First-principles data

crystal & case & method & remark & initial-state Ga 1s binding-energy shift (relative to its element's mean in the defect-free film) [eV] & initial-state Ga 1s binding-energy shift (relative to the same atom without the defect) [eV] \\
\hline
amorphous Ga2O3 & Ga atom (bonded to 5 O; 2.33 Å from the defect) at interstitial H (charge -1; as a hydroxyl; nearest metals Ga at 2.3 Å, Ga at 2.5 Å, Ga at 2.6 Å, Ga at 2.9 Å and Ga at 3.2 Å) & r2SCAN meta-GGA & not checked against measurements; a learned potential made the glass; metals trap two of the electrons, and in HSE06 such forms are almost never as stable as charge +1; includes a lasting rearrangement of the glass; without the cell's charged background, about 0.2 eV higher per unit of positive charge; with the core hole its sign may differ & -0.12 & -0.23 \\
a-InGaZnO₄ (low density, 5.24 g/cc) & Ga atom (bonded to 4 O; 3.73 Å from the defect) at an O vacancy holding one H (charge -1; as H on metal; the missing O was bonded to 2 In and 2 Zn; nearest metals In at 1.5 Å, In at 2.1 Å, Zn at 2.5 Å, Zn at 2.6 Å and Ga at 3.9 Å) & r2SCAN meta-GGA & not checked against measurements; a learned potential made the glass; metals trap two of the electrons, and in HSE06 such forms are almost never as stable as charge +1; without the cell's charged background, about 0.2 eV higher per unit of positive charge; with the core hole its sign may differ & 0.02 & -0.11 \\